First-principles data

formula, symmetry, system, theory, result
tetragonal Fe2Ni, "I4/mmm, No. 139", "neutral N at an interstitial site (N(i)), 27-atom cell", GGA-PBE, density of states within about 0.4 eV of the Fermi level 0.849 states/eV per atom; spin polarisation near the Fermi level -23.14 %; net spin moment of the cell 48.24 μB
Hf2ZrS6, P-31m, "sheet, 4 layers", PBE+D3(BJ), ionization potential 6.3 eV